First-principles data

Q: What does LC-ωPBE-D3(BJ)/SMD//B3LYP-D4 give for the aqueous cleavage of the Ge-Si bond of Ge(OH)2-Si on an edge of a ten-atom cage cut from silicon and capped with H, as on a (100) face, with Si elsewhere (a cluster model of SiGe) by HF2⁻ (plus 3 explicit H2O, etchant conc. 1 M, proceeding associatively) (remark: this method missed its lab check; ωB97M-V's barriers for Ge and SiGe are far above those from measured etch rates)?
A: The largest free energy barrier at 25 °C measured from the reactants or any preceding minimum is 136.8 kJ/mol and the log10(k_Eyring/s⁻¹) per bond at 25 °C with 1 mol/L etchant is -11.2.

Task: estimate the r2SCAN-D4/SMD//B3LYP-D4 result for the reaction of the HF2⁻ anion with InCl2(H2O)–OIn(OH)2(H2O) (model compound for In2O3) that cleaves the In–O linkage in water (extra explicit H2O: 3, etchant: 1 mol/L, path: alternative to lowest found, mechanism: metal binds incoming group first) (remark: this method missed its lab check; the metal has fewer neighbors than in many solids, so may react far more easily than its film; the metal may hold too few waters; ωB97M-V's barriers on metals are below measured ones; forms with a further bridge, which can be much lower, were left out).
Answer: largest free energy barrier at 25 °C measured from the reactants or any preceding minimum 44.6 kJ/mol

Task: estimate the LC-ωPBE-D3(BJ)/SMD//B3LYP-D4 result for the wet-etch step in which aqueous OH⁻ cleaves the SiC or SiCO model cluster SiF3-CH2Si(OH)3 at the Si-C bond (3 additional explicit water molecules, 1 M etchant, associative pathway, not the lowest path found) (remark: this method missed its lab check).
Answer: largest free energy barrier at 25 °C measured from the reactants or any preceding minimum 140.4 kJ/mol

Q: What does r2SCAN-D4/SMD//B3LYP-D4 give for the Mo-N bond-breaking reaction in wet etching of an oxidized molybdenum nitride surface (modeled as the cluster MoO2(OH)-NHMoO2OH) by aqueous HCl (route starting with metal binding of the new group, in 1 M pre-associated etchant with 3 extra explicit solvent waters) (remark: this method missed its lab check; the metal has fewer neighbors than in many solids, so may react far more easily than its film; the metal may hold too few waters; ωB97M-V's barriers on metals are below measured ones; forms with a further bridge, which can be much lower, were left out)?
A: The largest free energy barrier at 25 °C measured from the reactants or any preceding minimum is 21.6 kJ/mol and the log10 of the pseudo-first-order Eyring rate constant per bond in s⁻¹ at 25 °C and 1 mol/L preassociated etchant is 9.0.